Calculated properties

| crystal | space group | system | functional | remark | result |
|---|---|---|---|---|---|
| (2×1)-reconstructed Si(100) surface with each dimer atom capped by a single H | - | band of the C-C stretch of CH bonded to two C and Ru (mixed with the bend of CH bonded to two C and Ru; the higher in wavenumber of 2 such; 2 modes per cell) at the reacting site after the step Si-H* + RuCp2 → Si-Ru(C5H5)* + CpH, in-plane cell area of 1.2 nm² | rev-vdW-DF2 | the product may have lower forms | average length of the stretching bonds 1.437 Å |
| amorphous In-Ga oxide (In:Ga = 1:5) | - | Ga atom (bonded to 4 O; 3.56 Å from the defect) at interstitial H (charge +1; as a hydroxyl; nearest metals Ga at 2.4 Å, Ga at 2.5 Å, Ga at 2.6 Å, Ga at 2.8 Å and Ga at 3.1 Å) | r²SCAN | such values missed their lab check; a learned potential made the glass; includes a lasting rearrangement of the glass | C_Q (e²qQ/h) of ⁷¹Ga 14.9 MHz; quadrupolar asymmetry parameter ηQ 0.85 |
| α-cristobalite SiO2(101) with 4.9 single silanols per nm² | - | band of the Si-O stretch of O bonded to Mo and Si (mixed with the Mo-O stretch of O bonded to Mo and Si; one mode per cell) at the reacting site after the step O-MoCl4* + BEt3 → O-MoEtCl3* + BEt2Cl (earlier: MoCl5 binds at O-H and loses Cl as HCl), 1.6 nm² cell | PBEsol | not checked against measurements; the product may have lower forms | infrared intensity I⊥ (per cell, field perpendicular to the surface plane) 490 km/mol |
| CH2N* dissociation to CH2* + N* on the Ti5Si3(0001) surface exposing both Si and Ti | - | - | harmonic transition-state theory on r2SCAN+rVV10//rev-vdW-DF2 | the same calculation in rev-vdW-DF2 missed its lab check on barriers; run without spin, with rev-vdW-DF2's change with spin added; the program warned about an electronic state; an adsorbed atom has sunk below the surface | log10 of the reverse rate constant in s⁻¹ at 300 °C, per site at unit coverages -22.6 |
| reaction Rh(acac)(cod)* → Rh(CH3C(O)CHC(CH2)O)(cod)* + H* on Rh(211) precovered with 7.9 NH per nm² | - | 1.78 nm² cell, acac: acetylacetonate, cod: 1,5-cyclooctadiene | r2SCAN+rVV10//rev-vdW-DF2 | the same calculation in rev-vdW-DF2 missed its lab check on clean surfaces' barriers; any barrier to entering the layer is left out; the slab's lower magnetic state isn't used | transition-state energy referenced to the vapour-phase reactant -0.52 eV |
| reaction Ni(Me-amd)2* → Ni(Me-amd)* + Me-amd* on Al/Ni-terminated NiAl(110) precovered with 12.2 Al per nm² | - | 1.64 nm² cell, Me-amd: N,N'-dimethylacetamidinate | harmonic transition-state theory on RPBE//rev-vdW-DF2 | the barrier may be far too high, as the top wasn't joined to the reactant; no saddle, as the path falls straight to the products; may be too fast, as any rise to the separated fragments isn't counted; further bonds break past the saddle | log10 of the fraction of gas-phase collisions with the surface that lead to reaction at 300 °C 0.0 |
| HfZrO4 | Pc, no. 7 | substitutional strontium on the hafnium site adjacent to an oxygen vacancy, polar orthorhombic phase, Hf and Zr in alternate (001) planes, charge 0, on the O site with 2 Hf at 2.04 to 2.13 Å and 1 Zr at 2.17 Å, atom: Zr with 6 O at 2.01 to 2.18 Å, 2.4 Å from the defect | PBEsol ΔSCF on r2SCAN geometries | such values missed their lab check, which had only other elements | ΔEB(Zr 3d) relative to the perfect crystal 0.02 eV |
| amorphous HfO2 with 6.7 OH per nm² | - | reaction O-H* + Zr(NMe2)4 → O-Zr(NMe2)3* + HNMe2 (first ligand exchange), 1.19 nm² cell | ωB97M-V//r2SCAN+rVV10 | not checked against measurements; one patch of a glass that a learned potential made | adsorption energy before reaction (negative if bound) -2.25 eV; reaction energy with both reactants and products at infinite separation -2.03 eV; overall reaction energy at the best site found, separated reactants to separated products -2.50 eV; ΔE_rxn from the separated reactants to the adsorbed products, prior to desorption -2.92 eV; energy cost of desorbing the gaseous product from the surface 0.88 eV |
| amorphous Ga2O3 | - | Ga atom (with a share of the trapped electrons; neighbours O at 1.82, 1.90 and 2.01 Å; nearest metal Ga at 2.48 Å; 1.53 Å from the defect) at an O vacancy with one H 2.6 Å away (charge -1; as H on metal; the missing O was bonded to 4 Ga; the metals nearest to the vacant site are Ga at 1.5 Å, Ga at 1.8 Å, Ga at 2.3 Å, Ga at 2.3 Å and Ga at 3.3 Å) | r2SCAN ΔSCF | not checked against measurements; a learned potential made the glass; metals trap two of the electrons; without the cell's charged background, about 0.2 eV higher per unit of positive charge | XPS chemical shift ΔEb of the Ga 2p level relative to its mean in the defect-free film -0.90 eV |
| neutral Cl-loss channel leading to the loose ion–neutral complex [SbCl2·THF]⁻ in gas-phase DEA to SbCl3·THF | - | thf: tetrahydrofuran | PBE0-D3(BJ)//ωB97X-D3(BJ) | not checked against measurements | thermodynamic threshold (T = 0 K) 1.63 eV |
| Cu | Fm-3m | solute Pd on the (111) surface, unreconstructed, with the B step (close-packed, with a triangular microfacet), on the vicinal (332) surface with terraces 11.7 Å wide, one Pd per 7.6 Å of step, with Pd in place of a top-layer Cu atom in the terrace's middle | PBEsol | converged only to about 0.04 eV | ΔΦ relative to the clean surface 0.06 eV |
| NH2/NH-terminated β-Si3N4(0001) with 6.0 NH2 nm⁻² and 6.0 NH nm⁻² | - | C atom (in C8H20N3W; bonded to 3 H and C; one of 6 alike) of the adsorbed product of the step N-W(NtBu)2(NMe2)* + NH3 → N-W(NtBu)2(NH2)* + HNMe2 (earlier: W(NtBu)2(NMe2)2 binds at N-H and loses NMe2 as HNMe2), surface coverage 0.67 nm⁻² | r2SCAN+rVV10 | the product may have lower forms | C-H bond distance 1.09 Å; length of the C–C bond 1.53 Å; Δz above the uppermost heavy atom of the adsorbate-free surface 2.9 Å |
| freestanding (001)-oriented antipolar Pbca ZrO2 thin film with a thickness of 6 cation layers | - | clean surfaces, biaxial strain ε = -1.5%, indices of the 10.1 × 5.3 × 5.1 Å bulk cell | r2SCAN+rVV10 | not checked against measurements; it may have no barrier to the lower form; only metastable | E_surf (mean of both faces, relative to the equally strained crystal) 2.04 J/m²; E_rel (ref. bulk m-phase, P21/c, at zero strain) 589.3 meV per cation; E − E_min (E_min: lowest energy found for this film) 48 meV per cation; absolute vacuum-level difference between the two surfaces 0.00 eV |
| Ar solute at the Σ11 (332)/[1-10] symmetrical tilt grain boundary of bcc Mo | - | A = 0.93 nm² per solute | RPBE | only its sign in r2SCAN was checked against measurements | solute-induced change in the work of separation per solute atom in the Rice-Wang model, solute staying where cleavage leaves it (negative = embrittling) -5.64 eV |
| amorphous SiOCN containing 11 atomic percent hydrogen (modeled as Si40O40N18C10H14) | - | reaction Si-O + HBr → Si-Br + H-O of one molecule with one Si-O bond, for one 1.63 Å Si–O bond chosen for its low-energy transition state, attacked Si coordinated by 4 O, leaving O by 2 Si, Si–O–Si angle 156° | r2SCAN on r2SCAN+rVV10 geometries | barely checked against measurements; the glass is a bond-switching model; probably about 0.2 eV too low, to judge by coupled cluster on molecules | transition-state energy relative to the gas-phase molecule and pristine glass 0.80 eV; activation barrier ΔE‡ referenced to the molecule's most stable precursor state at the bond 1.08 eV |
| the aqueous cleavage of the Si-O bond of Si(NH2)(OH)2-OSiH3 (a cluster model of silicon oxynitride) by HO2⁻ (keeping its O-O bond) | - | 3 further explicit waters, etchant at 1 mol/L, associative path | PBE0-D3(BJ)/SMD//B3LYP-D4 | this method missed its lab check | Int3 adduct free energy vs. free reactants (25 °C) 6.7 kJ mol⁻¹; ΔG(isolated reactants → Si–O cleavage TS4) at 25 °C 40.9 kJ mol⁻¹; product-complex free energy at 25 °C, referenced to the free reactants -24.6 kJ mol⁻¹ |